First-principles data

r2SCAN+rVV10 run on monoclinic C10H10Cl2N2 (space group C2/c) finished: electron density of states mass = 8.9 m_e, effective density of conduction states at 300 K = 6.7e+20 per cm³, distance to the next conduction band = 0.00 eV, hole mass = 9.9 m_e, hole density of states mass = 14 m_e, effective density of valence states at 300 K = 1.4e+21 per cm³
DFT (r2SCAN) run on MgZn2MnS4 (space group I-42m) finished: electron density of states mass = 0.35 m_e, effective density of conduction states at 300 K = 5.2e+18 per cm³, distance to the next conduction band of its spin = 0.30 eV, hole mass = 1.6 m_e, hole density of states mass = 2.6 m_e, effective density of valence states at 300 K = 1e+20 per cm³
r2SCAN+rVV10 run on Cs2Cd2SeS2 (space group C2/m) finished: electron density of states mass = 0.29 m_e, effective density of conduction states at 300 K = 3.9e+18 per cm³, distance to the next conduction band = 1.45 eV, hole mass = 1.4 m_e, hole density of states mass = 3.7 m_e, effective density of valence states at 300 K = 1.8e+20 per cm³
r2SCAN+rVV10 run on monoclinic C12H12N2O2S2 (space group P2_1/c) finished: electron density of states mass = 8.7 m_e, effective density of conduction states at 300 K = 6.5e+20 per cm³, distance to the next conduction band = 0.00 eV, hole mass = 4.6 m_e, hole density of states mass = 6.0 m_e, effective density of valence states at 300 K = 3.7e+20 per cm³
r2SCAN+rVV10 run on orthorhombic K3S2Se2Ta (space group Fmm2) finished: electron density of states mass = 1.3 m_e, effective density of conduction states at 300 K = 3.6e+19 per cm³, distance to the next conduction band = 0.09 eV, hole mass = 1.3 m_e, hole density of states mass = 1.3 m_e, effective density of valence states at 300 K = 3.8e+19 per cm³
r2SCAN+rVV10 run on tetragonal Br5ClHfTl2 (space group I4mm) finished: electron density of states mass = 1.7 m_e, effective density of conduction states at 300 K = 5.7e+19 per cm³, distance to the next conduction band = 0.04 eV, hole mass = 1.2 m_e, hole density of states mass = 4.0 m_e, effective density of valence states at 300 K = 2e+20 per cm³
DFT (r2SCAN) run on triclinic CuFO3Sb (space group P-1) finished: electron density of states mass = 0.36 m_e, effective density of conduction states at 300 K = 5.5e+18 per cm³, distance to the next conduction band of its spin = 0.35 eV, hole mass = 16 m_e, hole density of states mass = 13 m_e, effective density of valence states at 300 K = 1.1e+21 per cm³
DFT (r2SCAN) run on tetragonal La2MoO6 (space group I4_1/acd) finished: electron density of states mass = 4.6 m_e, effective density of conduction states at 300 K = 2.5e+20 per cm³, distance to the next conduction band = 0.00 eV, hole mass = 2.8 m_e, hole density of states mass = 8.8 m_e, effective density of valence states at 300 K = 6.6e+20 per cm³
r2SCAN+U run on monoclinic Ca2GaMoO6 (space group P2_1/c) finished: electron density of states mass = 2.3 m_e, effective density of conduction states at 300 K = 8.6e+19 per cm³, distance to the next conduction band of its spin = 0.00 eV, distance to the conduction bottom of the other spin = 0.56 eV, hole mass = 7.3 m_e, hole density of states mass = 8.1 m_e
DFT (r2SCAN) run on tetragonal F2O5Pa2Rb2 (space group I4/mmm) finished: electron density of states mass = 10 m_e, effective density of conduction states at 300 K = 8.3e+20 per cm³, distance to the next conduction band = 0.04 eV, hole mass = 0.96 m_e, hole density of states mass = 3.3 m_e, effective density of valence states at 300 K = 1.5e+20 per cm³
r2SCAN+U run on Cs2Cr(NO3)5 (space group P3221) finished: electron density of states mass = 6.6 m_e, effective density of conduction states at 300 K = 4.2e+20 per cm³, distance to the next conduction band of its spin = 0.00 eV, distance to the conduction bottom of the other spin = 0.14 eV, hole mass = 26 m_e, hole density of states mass = 17 m_e
r2SCAN+rVV10 run on triclinic C13H14BrNO (space group P-1) finished: electron density of states mass = 8.6 m_e, effective density of conduction states at 300 K = 6.3e+20 per cm³, distance to the next conduction band = 0.02 eV, hole mass = 41 m_e, hole density of states mass = 16 m_e, effective density of valence states at 300 K = 1.5e+21 per cm³
r2SCAN+rVV10 run on trigonal calcium hydrosulfide (space group P-3m1) finished: electron density of states mass = 1.6 m_e, effective density of conduction states at 300 K = 5e+19 per cm³, distance to the next conduction band = 1.76 eV, hole mass = 1.3 m_e, hole density of states mass = 2.7 m_e, effective density of valence states at 300 K = 1.1e+20 per cm³
r2SCAN+rVV10 run on RbKSnBr4 (space group I4mm) finished: electron density of states mass = 0.86 m_e, effective density of conduction states at 300 K = 2e+19 per cm³, distance to the next conduction band = 0.00 eV, hole mass = 0.16 m_e, hole density of states mass = 0.62 m_e, effective density of valence states at 300 K = 1.2e+19 per cm³
DFT (r2SCAN) run on rhombohedral Ag2HfO6Te (space group R3) finished: electron density of states mass = 0.37 m_e, effective density of conduction states at 300 K = 5.6e+18 per cm³, distance to the next conduction band = 2.74 eV, hole mass = 4.0 m_e, hole density of states mass = 13 m_e, effective density of valence states at 300 K = 1.2e+21 per cm³
DFT (r2SCAN) run on magnetoplumbite-type lead hexaaluminate finished: electron density of states mass = 2.3 m_e, effective density of conduction states at 300 K = 8.9e+19 per cm³, distance to the next conduction band = 0.00 eV, hole mass = 2.2 m_e, hole density of states mass = 5.4 m_e, effective density of valence states at 300 K = 3.2e+20 per cm³
r2SCAN+U run on trigonal FeLaO6Po (space group P-31c) finished: electron density of states mass = 1.2 m_e, effective density of conduction states at 300 K = 3.4e+19 per cm³, distance to the next conduction band of its spin = 0.04 eV, hole mass = 6.4 m_e, hole density of states mass = 8.9 m_e, effective density of valence states at 300 K = 6.6e+20 per cm³
r2SCAN+rVV10 run on triclinic C10H7F3N2O2S (space group P-1) finished: electron density of states mass = 12 m_e, effective density of conduction states at 300 K = 1e+21 per cm³, distance to the next conduction band = 0.17 eV, hole mass = 11 m_e, hole density of states mass = 7.7 m_e, effective density of valence states at 300 K = 5.4e+20 per cm³
r2SCAN+U run on tetragonal CaMo2O8Tb (space group I-4) finished: electron density of states mass = 8.4 m_e, effective density of conduction states at 300 K = 6.1e+20 per cm³, distance to the next conduction band of its spin = 0.02 eV, hole density of states mass = 24 m_e, effective density of valence states at 300 K = 2.9e+21 per cm³, distance to the next valence band of its spin = 2.36 eV
r2SCAN+rVV10 run on tetragonal Ag4Se4Zr (space group I-42m) finished: electron density of states mass = 0.34 m_e, effective density of conduction states at 300 K = 5e+18 per cm³, distance to the next conduction band = 1.21 eV, hole mass = 1.6 m_e, hole density of states mass = 4.1 m_e, effective density of valence states at 300 K = 2.1e+20 per cm³
r2SCAN+rVV10 run on K3Tl3CaBr8 (space group R-3m) finished: electron density of states mass = 0.52 m_e, effective density of conduction states at 300 K = 9.3e+18 per cm³, distance to the next conduction band = 0.47 eV, hole mass = 1.2 m_e, hole density of states mass = 1.3 m_e, effective density of valence states at 300 K = 3.8e+19 per cm³
r2SCAN+rVV10 run on monoclinic Ac2LaRb3S6 (space group C2/m) finished: electron density of states mass = 1.5 m_e, effective density of conduction states at 300 K = 4.5e+19 per cm³, distance to the next conduction band = 0.27 eV, hole mass = 3.0 m_e, hole density of states mass = 4.9 m_e, effective density of valence states at 300 K = 2.8e+20 per cm³
DFT (r2SCAN) run on monoclinic ordered Sc0.25Ga0.75N (space group Cm) finished: electron density of states mass = 0.22 m_e, effective density of conduction states at 300 K = 2.6e+18 per cm³, distance to the next conduction band = 1.71 eV, hole mass = 1.8 m_e, hole density of states mass = 3.4 m_e, effective density of valence states at 300 K = 1.6e+20 per cm³
r2SCAN+rVV10 run on triclinic C12H26Cl2N2O2 (space group P-1) finished: electron density of states mass = 2.8 m_e, effective density of conduction states at 300 K = 1.1e+20 per cm³, distance to the next conduction band = 0.30 eV, hole mass = 7.7 m_e, hole density of states mass = 7.5 m_e, effective density of valence states at 300 K = 5.1e+20 per cm³